Computed values

When C12H10Cl2ZnN2O4 in P-1 is calculated with rVV10, the calculated bandgap is 2.21 eV.

We ran rev-vdW-DF2 on GeSiC in P-3m1 and found that its ΔHf is 0.13 eV atom⁻¹.

When NiSeTe (kitkaite, hexagonal, P-3m1) is measured, the density is 7.19 g/cm³. We ran DFT (r2SCAN) on NiSeTe in P213 and found that its ρ is 7.542 g/cc, its ⟨dNN⟩ is 2.536 angstrom, its a-axis lattice constant is 6.159 angstrom and its avg. NN distance at the Te site (4 neighbors) is 2.624 angstrom.

We ran MACE-MPA-0 (machine-learned potential) on TaW8 in I4/mmm and found that its B0 is 360 GPa.